Si(100)-(2×1) passivated with one Cl per dimer atom (two per dimer), etch step (*Si)SiCl3 + Cl(g) → *Si• + SiCl4(g) (Cl• breaking the last Si-Si back bond; once the site has reacted with 2 Cl2; Ge in place of one of the site's Si neighbours), simulation cell with a 1.18 nm² cross-section parallel to the surface / HSE06-D3(BJ)//r2SCAN+rVV10 (remark: not checked against measurements; includes the strain of a crowded layer; without the halogen atom's spin-orbit coupling) / adsorption energy of the unreacted molecule (negative = exothermic) -0.26 eV / ΔE<sub>r</sub> from isolated reactants to desorbed products -4.16 eV / E(adsorbed products) − E(separated reactants) -4.57 eV
α-cristobalite SiO<sub>2</sub>(101) surface with 4.9 single silanols/nm², etch step (*O)Si(OH)3 + HF(g) → *OH + SiF(OH)3(g) (HF breaking the last Si-O back bond; once the site has reacted with 2 H2O), computational cell spanning 1.63 nm² in the surface plane / rev-vdW-DF2//r2SCAN+rVV10 (remark: not checked against measurements) / adsorption energy of the pre-reaction complex (negative if exothermic) -0.71 eV / relative energy of the separated products (separated reactants = 0) 0.31 eV / energy of the separated products relative to the separated reactants for the best site found 0.21 eV / final-state energy relative to the separated reactants (products still adsorbed) -0.82 eV / desorption energy E<sub>des</sub> of the volatile product 1.14 eV